DFT results

A Si atom (bonded to 3 H and N; one of 2 alike) of intact adsorbed trisilylamine on bare monoclinic HfO2(-111) (coverage 0.76 per nm²) was studied in HSE06 ΔSCF on r²SCAN+rVV10 geometries (remark: not checked against measurements; at best metastable, as a reacted form is lower), where its Si 2p3/2 core-level shift with respect to gaseous SiH3(NSi2H6) (its Si bound to 3 H and N) equals -0.63 eV.